Al₂Ca₃P₄ [C2/c, No. 15] by evGW0 from r2SCAN => least direct gap by evGW0 2.47 eV
Ga₃ZnIr₄ [P4/mmm, No. 123] by r²SCAN => volume 13.7 Å³ per atom